DD-RSH-CAM run on Br5 Cl1 Cs2 Ti1 (I4mm, #107) finished: calculated band gap = 4.20 eV
HSE06 run on Ge1 S2 Sc2 Te2 (Pmm2, #25), at 0.5 gigapascals (remark: doubtful) finished: calculated band gap = 0.73 eV
optB88-vdW run on Ba1 Bi2 O7 Sc2 (R32, #155) finished: calculated band gap = 3.60 eV
HSE06 run on Cr1 Mo1 P8 (C2, #5) (remark: doubtful) finished: calculated band gap = 0.25 eV
HSE06 run on rock-salt CaO (Fm-3m) finished: calculated band gap = 5.31 eV [experimental value: band gap = 7.0 eV]
HSE06 run on Ba4 Ge9 Sn3 (Cm, #8) finished: calculated band gap = 0.00 eV
HSE06 run on Cu7 Fe1 (I4/mmm, #139), fixed FePd7 cell finished: calculated band gap = 0.00 eV
HSE06 run on CdB2Te4 (I422) finished: calculated band gap = 0.00 eV
PBEsol+SOC run on Cu1 Pd7 (Fm-3m, #225) finished: calculated band gap = 0.00 eV
HSE06 run on Ni5 Pd1 (P4/mmm, #123), spin polarisation off finished: calculated band gap = 0.00 eV
HSE06+D3(BJ) run on C14H9I (Pnma), at 3 GPa finished: calculated band gap = 3.17 eV
r2SCAN run on Au6 Pd1 Ti1 (C2/m, #12), +1% axial strain in the [100] direction finished: calculated band gap = 0.00 eV
TM run on H2 I1 Li1 (P21/m, #11) finished: calculated band gap = 4.58 eV
vdW-DF3-opt2 run on Nb2 V9 (C2/m, #12), at 6 gigapascals finished: calculated band gap = 0.00 eV
PBEsol run on Al8 Cu2 Ni3 Rh3 (P4/mmm, #123) finished: calculated band gap = 0.00 eV
BEEF-vdW run on La3SnN2 (I4/mmm), at 3 GPa finished: calculated band gap = 0.00 eV